First-principles data

compound, symmetry, system, experiment, theory, remark, result
alpha-B, R-3m, -2.4% biaxial strain in the (0001) plane, "unstrained B (beta-rhombohedral, R-3m): electronic permittivity = 8.4 (polycrystal, short-wavelength side of the 21 um absorption band); unstrained B (phase not stated): refractive index = 3.4", r2SCAN, -, lowest q = 0 optical phonon frequency ν_opt (minus sign if imaginary) 492.6 cm^-1; mean electronic dielectric constant ε∞ 9.120; n∞ (orientational average) 3.020
ZrPt2S2Te4, #156, (0001) plane strained biaxially by +1.5%, -, BEEF-vdW, -, calculated band gap Eg 0.0 eV
TiCo4Ga, F-43m, -, -, r2SCAN, doubtful; without LO-TO splitting, highest Γ-point phonon frequency 386 cm^-1
KBrCl2, #166, -, -, PBEsol, -, hole effective mass mh* harmonically averaged over directions 1.638 m_e; arithmetic mean of the Voigt and Reuss shear moduli 4.30 GPa; polycrystalline Young's modulus (Hill) 11.72 GPa; elastic stiffness coefficient c11 20.20 GPa; elastic stiffness coefficient c12 14.21 GPa
Ta4NiIr7, #12, (001) plane strained biaxially by -1%, -, r²SCAN+rVV10+SOC, -, electronic density of states near the Fermi level (within about 0.4 eV) 0.522 states/eV per atom; strain energy Es 5.194 meV/atom; half-trace of the in-plane stress tensor (compression negative) -5.747 GPa
CdHgSe2, #156, "m/n superlattice, m = 4, n = 4", -, SCAN0, -, calculated band gap Eg 1.1 eV
BaPdSnSi2, #107, -, -, PET-OMAD-S (machine-learned potential), -, arithmetic mean of the Voigt and Reuss shear moduli 34.86 GPa; polycrystalline Young's modulus (Hill) 90.36 GPa; elastic stiffness coefficient c11 112.9 GPa; elastic stiffness coefficient c12 58.51 GPa; elastic stiffness coefficient c13 53.21 GPa; elastic stiffness coefficient c33 108.9 GPa
WRu3AlGa, I4/mmm, -, -, LDA, doubtful: it includes the strain energy of another functional's geometry, formation enthalpy -0.4 eV atom⁻¹
Ag4IClBr2, #82, -, -, PET-OMat-S (machine-learned potential), -, formation enthalpy -0.5 eV atom⁻¹
MgCd4Te5, R3m, "+2.25% uniaxial strain along [1-100], other dimensions held", -, r2SCAN, -, calculated minimum direct band gap 1.276 eV
Ca2MgTe3, #63, -, -, PBEsol, -, aggregate shear-wave velocity VS 1.476 km s⁻¹; Debye temperature from elastic wave velocities 150.3 K
GaBNAs, #38, in the AlBNAs lattice, -, r²SCAN+D3(BJ), -, average nearest-neighbor distance 1.665 Å; mean bond length between the Ga site and its 2 nearest neighbours 1.909 Å